DFT results

HfN [Fm-3m], Sn on Hf's site, rich limits set by the pure elements or spontaneous vacancies, ignoring other compounds by RPBE on r2SCAN geometries (remark: not checked against measurements) → solution energy of Sn under Hf-rich conditions, relative to bulk Sn 5.73 eV, solution energy of Sn under N-rich conditions, relative to bulk Sn 4.97 eV
hydroxylated monoclinic HfO2(-111), with 2.3 terminal OH and 2.3 bridging OH per nm², band of the bend of OH bonded to two Hf (the higher in wavenumber of 2 such; 2 modes per cell) at the reacting site before the step O-H* + Si(nPr)Cl3 → O-Si(nPr)Cl2* + HCl, 1.3 nm² cell by DFT (PBEsol) (remark: such values missed their lab check in r2SCAN+rVV10) → intensity-weighted average harmonic wavenumber 1139 cm⁻¹
otherwise H-terminated diamond (110) surface, reaction H(g) + NH2* → NH* + H2(g) (abstraction by a radical) at a surface C atom, a neighbouring C bears H, 1.07 nm² cell by HSE06-D3(BJ)//r2SCAN+rVV10 with a ωB97M-V cluster correction (remark: not checked against measurements) → E_ads of the unreacted molecule (negative = bound) 0.06 eV, net reaction energy including product desorption, from separated reactants to separated products -0.33 eV, energy of reaction from isolated reactants to adsorbed products, before any product desorbs -0.40 eV, desorption energy of the volatile product 0.07 eV
an intermediate of the gas-phase protolysis Pt(CH3)2(cod) + PH3 → Pt(CH3)(PH2)(cod) + CH4, singlet, whose only reacting bonds are the old Pt-C and the new Pt-P; cod: 1,5-cyclooctadiene by r2SCAN-D4//ωB97X-D3(BJ) (remark: not checked against measurements) → H − H(separated reactants) at 298 K 43.7 kJ mol⁻¹
amorphous GaZnO_x (Ga/Zn = 5/1), Ga atom (bonded to 4 O; 3.31 Å from the defect) at interstitial H (charge -1; as H on metal; nearest metals Ga at 1.7 Å, Zn at 1.7 Å, Ga at 3.0 Å, Ga at 3.1 Å and Ga at 3.2 Å) by r2SCAN meta-GGA (remark: not checked against measurements; a learned potential made the glass; usually not the lowest form at this charge; includes a lasting rearrangement of the glass; without the cell's charged background, about 0.2 eV higher per unit of positive charge; with the core hole its sign may differ) → initial-state Ga 1s core-level binding energy shift relative to the Ga average in the defect-free film -0.07 eV, initial-state gallium 1s core-electron binding energy minus that of the same atom without the defect -0.25 eV
zinc-blende ZnS [F-43m], S on Zn's site, charge +2, atom: S with 3 S at 1.99 to 2.45 Å, part of the defect by r2SCAN ΔSCF (remark: such values missed their lab check, which had only other elements) → S 2p binding energy shift with respect to the pristine bulk 2.23 eV, initial-state S 2p binding-energy shift with respect to the pristine crystal 2.34 eV, ΔE_B(S 2p) due to final-state effects (vs. the pristine host) -0.11 eV
α-quartz SiO2(0001) surface with 9.7 F atoms/nm², etch step (*O)SiF3 + *Si-F → *O-*Si + SiF4(g) (SiF4 leaving, with a neighbour's F; once the site has reacted with 1 HF), 1.44 nm² cell by transition-state theory on r2SCAN+rVV10 (remark: this method missed its lab check on barriers) → common logarithm of the barrier-crossing rate coefficient in s⁻¹ at 25 °C -38.8, common logarithm of the barrier-crossing rate coefficient in s⁻¹ at 250 °C -17.2, common logarithm of the barrier-crossing rate coefficient in s⁻¹ at 600 °C -5.7
ferroelectric LiNbO3 [R3c], Gd on Li's site, with the pure elements as reservoirs by r2SCAN with HSE06 band edges (remark: the guest's 4f shell is frozen; not checked against measurements) → formation energy with the Fermi level at midgap -4.49 eV, thermodynamically stable charge state at E_F = E_VBM + E_g/2 2 e
amorphous 2:3:1 indium-gallium-zinc oxide, O atom (bonded to 1 In, 1 Ga and 1 Zn; 3.73 Å from the defect) at an O vacancy holding one H (charge -1; as H on metal; the missing O was bonded to 2 In, 1 Ga and 1 Zn; nearest metals In at 1.7 Å, Zn at 2.2 Å, Ga at 2.3 Å, In at 3.1 Å and Ga at 3.4 Å) by HSE06 on r2SCAN geometries (remark: such values missed their lab check; a learned potential made the glass; it may ionize in a larger cell; metals trap two of the electrons, and in HSE06 such forms are almost never as stable as charge +1) → ¹⁷O quadrupole coupling constant (C_Q) 3.32 MHz
wurtzite ZnO [P6_3mc], Ba atom occupying a Zn lattice site, neutral by r2SCAN meta-GGA → distance of the barium atom from its nominal lattice position 0.07 Å
rutile TiO2 [P42/mnm], Ni on Ti's site, charge +1, spin 1/2, about C1 symmetry, nucleus: Ti with 6 O at 1.80 to 2.19 Å, 2.19 Å from the atom with the most spin by DD-PBE0 on HSE06 geometries (remark: hardly checked against measurements for such a metal; this charge is never the stable one; the ground state is unsure) → isotropic part of the ⁴⁷Ti hyperfine tensor 2.29 MHz, ⁴⁷Ti anisotropic hyperfine coupling b (A∥ = a + 2b) 0.12 MHz
clean (100) surface of TiN, one impact of a neutral 5 eV O atom, incident along the normal, aimed at a point 0.1 Å from the highest Ti atom, on a line that passes 0.10 Å from Ti 0.2 Å below the top and 0.10 Å from N 2.2 Å below the top, slab at 0 K, depths below the host's highest atom, negative above it by r2SCAN molecular dynamics (remark: one trajectory, not a mean) → projectile–nearest-atom separation at 43.3 fs 3.16 Å
cubic Y2O3 [Ia-3], N atom occupying an O lattice site, charge +2, C1 symmetry by RPBE at r2SCAN's lattice → length of the defect's N-O bond 1.399 Å
Si(100)-(2×1):H with one H bonded to each Si of every dimer, band of the bend of CH bonded to two C (mixed with the C-C stretch of CH bonded to two C; the highest in wavenumber of 9 such; one mode per cell) at the reacting site after the step Si-H* + SiPh(OMe)3 → Si-SiPh(OMe)2* + MeOH, 1.2 nm² cell by r2SCAN+rVV10 (remark: not checked against measurements; the product may have lower forms) → I_IR per cell (E ⊥ surface) 0.1 km/mol
splitting of surface-bound SiHCl3 into adsorbed SiHCl2 and one chlorine adatom on the silicon-terminated (112) face of tetragonal WSi2 precovered with 6.4 bromine atoms per square nanometer, 1.24 nm² cell by RPBE//rev-vdW-DF2 (remark: the surface itself rearranges; the layer rearranges into a higher form than its reference, and a lower one may exist; the layer has a lower arrangement that the search missed; the barrier may be too high, as the path starts above the reactants' lowest state) → reverse barrier referenced to the products adsorbed separately 1.65 eV
LaSi2 [I4_1/amd], O–vacancy complex (O_i–V_La) by DFT (PBEsol) (remark: not checked against measurements; probably only metastable against splitting into two defects) → formation energy above that of the most favorable O site, at the La-rich extreme where the formation energy of a native defect falls to zero 3.43 eV, formation energy above that of the most favorable O site, at the Si-rich extreme where the formation energy of a native defect falls to zero 0.36 eV, formation energy relative to the most stable O site, at the midpoint of the chemical potential range 1.82 eV
amorphous InGaO_x (In/Ga = 1/2), O atom (bonded to 1 In and 2 Ga; 2.42 Å from the defect) at an O vacancy with one H 4.3 Å away (charge +1; as H on metal; the missing O was bonded to 1 In and 2 Ga; the metals nearest to the vacant site are Ga at 1.9 Å, In at 2.0 Å, Ga at 2.3 Å, In at 2.9 Å and Ga at 3.5 Å) by r2SCAN meta-GGA (remark: such values missed their lab check; a learned potential made the glass) → ¹⁷O quadrupole coupling constant (C_Q) 5.87 MHz, quadrupole asymmetry parameter η 0.14
amorphous GaZnO_x (Ga/Zn = 1/5), O atom (of those within 4 Å) whose 1s level changes most at an O vacancy holding one H (charge -1; with two electrons trapped on metals) by r2SCAN meta-GGA (remark: such values missed their lab check; a learned potential made the glass; some sites may ionize in a larger cell; some sites aren't minima in HSE06; most sites are probably less stable than at charge +1) → ¹⁷O quadrupole coupling constant magnitude C_Q averaged over the 7 sites where the ¹⁷O bonds to 4 Zn 2.01 MHz
Al vacancy in the interfacial region of pseudomorphic Al0.5Ga0.5N on GaN(0001), 6.0 Å into the Al0.5Ga0.5N from interface 2, the N face, (000-1), of GaN against Al0.5Ga0.5N, at a site bonded to 4 N by HSE06 hybrid DFT (remark: one site in one model; a metastable level; the defect moves or rebonds away from this site; not converged with the cell's size; this method missed its lab check; includes rebonding) → vertical charge transition level above the GaN VBM (charge +3 → +2) 1.98 eV, E(q = +2, geometry of q = +3) − E(q = +2, relaxed geometry) 1.08 eV, vertical charge transition level above the GaN VBM (charge +2 → +3) -0.27 eV, E(q = +3, geometry of q = +2) − E(q = +3, relaxed geometry) 1.16 eV, configuration coordinate displacement ΔQ for the +3/+2 transition 4.1 amu^½ Å
Ti [P6_3/mmc] by r2SCAN meta-GGA (remark: not checked against measurements) → ballistic conductance per cross-sectional area of the bulk crystal for [11-20] transport at 300 K 0.612 ×10¹⁵ S/m²
carbon interstitial (C_i) in the vicinity of the SiO2–4H-SiC(11-20) interface, 0.7 Å into the 4H-SiC from interface 2, bonded to 1 C + 3 Si at charge +2, bonded to 1 C + 3 Si at charge -2 by HSE06 hybrid DFT (remark: one site in one model; shallow levels aren't counted; includes a wider rearrangement of the stack; the defect moves or rebonds away from this site; its depth differs with its charge) → equilibrium defect charge at E_F − E_V = 0, referenced to the 4H-SiC valence band 2 e, q(E_F = E_C), 4H-SiC -2 e
GeSe2 glass, reaction Ge-Se + H2O → Ge-OH + H-Se of one molecule with one Ge-Se bond, at one 2.4 Å bond picked for a low product, with the attacked Ge bonded to 4 Se, and the leaving Se to 1 Se and 1 Ge at an angle of 108° to the bond, with the molecule beside it, before it reacts by r2SCAN+rVV10 (remark: a learned potential made the glass) → net Bader charge of the germanium atom under attack 0.94 e, Bader charge of the leaving selenium -0.18 e, Bader charge on the O atom of the molecule -1.27 e, Bader effective charge of the H atom that undergoes transfer 0.62 e
polar orthorhombic (Pca21) HfO2 with Ag on 6.25% of the cation sites and compensating vacancies on 4.69% of the O sites, stress-free, one quasi-random Hf30Ag2O61 cell by DFT-LDA (remark: not checked against measurements) → mean electronic dielectric constant 5.18
wurtzite AlN [P6_3mc], Si–vacancy complex (Si_Al–V_N), net spin 0 μB at charge -2 and 1 μB at charge -3 by r2SCAN meta-GGA (remark: one charge is never the lowest (negative U); such energies were too low in their lab check) → Franck-Condon photoionization energy for electron release from charge -3 1.39 eV, E_em^vert (h⁺ capture, initial q = -3) 3.51 eV